Calculated properties

beta-silicon nitride, Al-Al pair (Al_Si–Al_Si), charge -1, spin 1/2, about Cs symmetry, nucleus: Si with 4 N at 1.72 to 1.73 Å, 1.73 Å from the atom with the most spin by PBEsol on HSE06 geometries (remark: the isotropic part lacks core polarization) -> Si-29 contact hyperfine constant 22.1 MHz, axial component b of the ²⁹Si hyperfine tensor (A∥ = a + 2b) 0.46 MHz
breaking by OH⁻ in the presence of N(CH3)4⁺, in water, of the Si-Si bond of an edge SiF2-Si on a ten-atom silicon cage capped with H (a (100)-face cluster model of silicon), with 3 extra water molecules treated explicitly, 1 mol L⁻¹ preassembled etchant, via an associative pathway by ωB97M-V/SMD//B3LYP-D4 (remark: this method missed its lab check; rough, as its top isn't a saddle) -> Gibbs free energy of activation ΔG‡ at 25 °C for the greatest climb from the reactants or any previously reached minimum 33.9 kJ mol⁻¹, base-10 logarithm of the per-bond Eyring rate in s⁻¹ at 25 °C and a pre-associated etchant concentration of 1 mol L⁻¹ 6.9
amorphous In-Ga-Zn-O (In:Ga:Zn = 3:1:1), hydroxyl's H at an O vacancy holding two H (charge +2) by DFT-r2SCAN (remark: such values missed their lab check, which had only other elements; a learned potential made the glass; some sites include a lasting rearrangement of the glass) -> average absolute value of C_Q(²H) across 8 sites 0.244 MHz, minimum magnitude of the ²H quadrupolar coupling constant C_Q over 8 sites 0.204 MHz, ²H C_Q magnitude (max. of 8 sites) 0.286 MHz, standard deviation (1σ) of the magnitude of the ²H quadrupolar coupling constant C_Q over 8 sites 0.032 MHz
4H-silicon carbide (P63mc), Mg-Mg pair (Mg_Si–Mg_Si), hexagonal and quasi-cubic Si sites, net spin 5 μB at charge +1 and 4 μB at charge 0, metastable configuration at charge 0 by DFT-r2SCAN (remark: the spin is unsure; one charge would lose its carrier to a band; such barriers missed their lab check, and real ones can be far lower) -> classical h⁺ capture barrier (CCD curve crossing, q_initial = 0) 0.04 eV, hole capture barrier from Marcus theory (initial charge state 0) 0.04 eV
hydroxylated monoclinic HfO2(-111), with 2.3 terminal OH, 2.3 bridging OH and 2.3 H2O per nm², recoil ejection of Hf from the surface, kick along the outward normal to the Hf atom, which has 6 Hf-O bonds to the surface and lies 2.31 Å below the highest atom, 1.31 nm² cell at 0 K, one trajectory after a recoil of 20.85 eV, the departing fragment being the kicked atoms with any ligands that hung on them, less any that have broken away by r2SCAN molecular dynamics (remark: may be off, as the trajectory didn't conserve energy well) -> fragment rise at 122.8 fs 3.51 Å, fragment rise at 155.8 fs 4.00 Å, fragment rise at 194.89 fs 4.51 Å, fragment rise at 249.37 fs 5.00 Å, fragment rise at 298.88 fs 5.50 Å, fragment rise at 346.42 fs 6.00 Å
amorphous In-Zn oxide (In:Zn = 5:1), In atom (bonded to 5 O; 3.87 Å from the defect) at an O vacancy (charge +2; the missing O was bonded to 3 In; nearest metals In at 1.9 Å, In at 2.1 Å, In at 3.0 Å, In at 3.6 Å and In at 3.7 Å) by LAK on r2SCAN geometries (remark: such values missed their lab check, which had only other elements; a learned potential made the glass; includes a lasting rearrangement of the glass) -> ¹¹⁵In NMR quadrupolar coupling parameter C_Q -179 MHz
hexagonal lanthanum oxide, Sn-for-La substitution, total spin moment of 0 μB in the -1 charge state and 1 μB in the -2 charge state, with a metastable structure in the -1 charge state by HISS (remark: one charge is never the lowest (negative U); one vibration describes it poorly; from an extrapolated curve; such barriers missed their lab check, and real ones can be far lower) -> classical electron capture barrier at charge -1 from the configuration coordinate diagram 0.44 eV, electron capture barrier from Marcus theory (initial charge state -1) 0.33 eV
Si2Cl6 on unpassivated, bare Pt(111), coverage 0.94 per nm², reacted: split into SiCl3 (on Pt), SiCl2 (on Pt) and Cl (on Pt), 1 Si-Si and 1 Si-Cl bonds opened by vdW-DF2 (remark: the same calculation in r2SCAN+rVV10 missed its lab check; other products may be lower) -> energy of reactive adsorption from the gas phase, negative for exothermic adsorption -2.56 eV
clean In0.5Ga0.5As(110), S atom (bonded to 2 H, and to Ga of the surface) of intact adsorbed H2S, adsorbed at a surface density of 0.69 × 10¹⁴ per cm² by PBEsol ΔSCF on r2SCAN+rVV10 geometries (remark: not checked against measurements; the alloy is an ordered stand-in) -> EB(S 2p3/2) − EB(S 2p3/2 of S bonded to 2 H in gas-phase H2S) -1.92 eV
otherwise bare InAs(110), reaction Cl* + H* → HCl(g) (recombinative desorption) at two top atoms that face each other across a trough (In-Cl and As-H), in-plane supercell area 1.57 nm² by r2SCAN+rVV10 -> TS distance between the Cl and H atoms that become bonded 1.49 Å, TS bond length of the As–H bond that is cleaved 1.91 Å, TS bond length of the In–Cl bond that is cleaved 2.76 Å, lower limit of the transition-state imaginary frequency 97 cm^-1
Sb monomer on Cu(110) by transition-state theory on PBEsol with r2SCAN+rVV10's prefactor (remark: the same calculation in r2SCAN+rVV10 missed its lab check on barriers; the prefactor is assumed, and may be tenfold off) -> per-path rate constant for adatom exchange with a surface atom at 25 °C 3200 s⁻¹, per-path rate constant for adatom exchange with a surface atom at 100 °C 180000 s⁻¹, per-path rate constant for adatom exchange with a surface atom at 250 °C 1.8e+07 s⁻¹, per-path rate constant for adatom exchange with a surface atom at 400 °C 2.4e+08 s⁻¹
Zn atom dissolved interstitially in amorphous Zn2SiO4, total charge +2, sample mean over the set of cells by DFT-r2SCAN (remark: a learned potential made the glass) -> Bader charge of Zn at the transition state of migration 1.37 e, transition-state total magnetic moment for migration 0.0 μ_B, d_min(Zn–X), X = any atom, migration saddle point 1.91 Å, network deformation energy of the glass in the activated state of the diffusion hop 3.92 eV
CHCHCH* on Rh(100) by rev-vdW-DF2 (remark: this method missed its lab check) -> ΔE_form (ref. CH4(g) and H2(g)) 2.18 eV
rhombohedral LaAlO3 (R-3c), N on O's site next to a vacancy of O, in its lowest form at each charge by DD-r2SCAN (remark: rough, as the host's stress is far from linear; not checked against measurements) -> lowest diagonal component of the elastic dipole tensor in its principal axes, for charge state +1 and a Fermi level at the valence band edge (positive if it swells the crystal) -3.5 eV, middle principal elastic dipole moment at charge +1, Fermi level at VBM (sign convention: positive expands the crystal) 4.1 eV, largest principal elastic dipole component, q = +1, Fermi level referenced to and set at the VBM (positive sign for lattice dilation) 5.4 eV
one additional Cl atom incorporated in an amorphous Ru80P20 matrix, mean of the per-cell values by r2SCAN on a learned potential's geometries (remark: a learned potential made the glass; too high, as those sites weren't relaxed in DFT) -> median ΔE_site of the other sites above the global-minimum site 2.53 eV
ordered Hf0.5Zr0.5O2 (Pc), Ti-Al pair (Ti_Hf–Al_Zr), polar orthorhombic phase, Hf and Zr in alternate (001) planes, charge -2, spin 1/2, about C1 symmetry, nucleus: O with 1 Ti at 2.02 Å and 2 Zr at 2.03 to 2.15 Å, 2.02 Å from the atom with the most spin by DD-PBE0 on HSE06 geometries -> ¹⁷O Fermi contact term 3.44 MHz, ¹⁷O anisotropic HFCC A_aniso (A∥ = A_iso + 2A_aniso) -0.87 MHz, ¹⁷O CQ 1.60 MHz, Voronoi spin population of the atom 0.003 electrons
α-cristobalite SiO2(101) with 4.9 single silanols per nm², O atom (in C5CrO5; bonded to C; accepting an H bond from O; one of 4 alike) of the adsorbed product of the step Cr(CO)6 → Cr(CO)5* + CO, coverage 0.61 per nm² by r2SCAN on r2SCAN+rVV10 geometries (remark: the product may have lower forms) -> ground-state Bader charge of O -1.18 e, final-state Bader charge of O, including the core-hole charge -0.71 e, increase in the adsorbate's Bader electron population with the core hole (an overestimate of the charge transfer) 0.08, spread of initial-state O 1s binding-energy shifts over like sites (maximum minus minimum) 0.11 eV
bcc Mo Σ5 (001) twist grain boundary containing Sb, 0.99 nm² per solute atom by DFT-PBEsol (remark: only its sign in r2SCAN was checked against measurements) -> Rice-Wang change in work of separation per solute atom, solute at its most stable site on either fracture surface (negative if embrittling) -2.77 eV
amorphous In-Ga-Zn-O (In:Ga:Zn = 1:1:2), Ga atom (bonded to 4 O at 1.81 to 1.86 Å), defect-free, melt-quenched sample 8 by DFT-r2SCAN (remark: such values missed their lab check; a learned potential made the glass) -> nuclear quadrupole coupling constant C_Q of ⁷¹Ga 9.6 MHz, electric-field-gradient (EFG) asymmetry η 0.59
Aurivillius-phase SrBi2Ta2O9 (Cmc21), interstitial F by DFT-r2SCAN (remark: the guest may have taken a host atom's site; this charge state isn't settled) -> net atomic charge of F from Bader analysis, defect charge state +5 -0.77 e
decomposition of surface-bound CHCCHCC to surface-bound CHCC and CHC on aluminum-terminated NiAl(100) by harmonic transition-state theory on r2SCAN+rVV10//rev-vdW-DF2 (remark: the same calculation in rev-vdW-DF2 missed its lab check on barriers; the barrier may be too low, as DFT didn't follow the whole path) -> lg(k_fwd/s⁻¹) at 200 °C -1.5, lg(k_fwd/s⁻¹) at 300 °C 1.0, lg(k_fwd/s⁻¹) at 400 °C 2.8, base-10 logarithm of the per-site reverse rate constant in s⁻¹ at 300 °C and unit coverages -0.1
elementary step CH3OH* → CH3* + OH* over Ru(0001) in the presence of 2.9 preadsorbed CH2CHCH2 species per nm², slab cell with a surface area of 1.02 nm² by r2SCAN+rVV10//rev-vdW-DF2 (remark: the same calculation in rev-vdW-DF2 missed its lab check on clean surfaces' barriers; the program warned about an electronic state; a lower path, on which other bonds change too, may exist; it binds differently on the clean surface) -> ΔETS relative to the clean surface (gas-phase reference for both) 0.00 eV
β-gallium oxide (C2/m), Ir-for-Ga substitution, charge +2, spin 1, on the Ga site with 6 O at a mean 2.00 Å, about Cs symmetry, nucleus: Ir with 6 O at 1.91 to 2.01 Å, part of the defect and with the most spin by DD-PBE0 on HSE06 geometries (remark: transition-metal guests' couplings missed their lab check; much of the isotropic part may be the PAW potential's error; the PAW potential made test molecules' isotropic parts too large; the orbital term is left out, and may be large; the isotropic part lacks core polarization) -> ¹⁹³Ir isotropic hyperfine parameter a -84.7 MHz
gaseous SiEt2, name: diethylsilicon by binary-encounter-Bethe (BEB) theory on Hartree-Fock orbitals with an ωB97M-V threshold (remark: this method missed its lab check) -> peak value of the total electron ionisation cross-section Q_ion 15.0 Å²